First-principles data

At the HSE06+D3(BJ) level, interstitial H near the interface of amorphous HfO2 on monolayer WS2 (6.0 Å into the amorphous HfO2 from interface 1, bonded to 1 O at charge +1, bonded to 2 Hf at charge -1) (remark: one site in one model; a metastable level; this method missed its lab check) shows a (0/-1) charge transition level above the VBM of monolayer WS2 of 0.94 eV, a depth of the (0/-1) trap level below the conduction band edge of monolayer WS2 of 1.13 eV, a defect level (0/-1) above EV of a-HfO2 of 2.24 eV and an energy from the 0/-1 transition level up to the amorphous HfO2 CBM of 3.32 eV.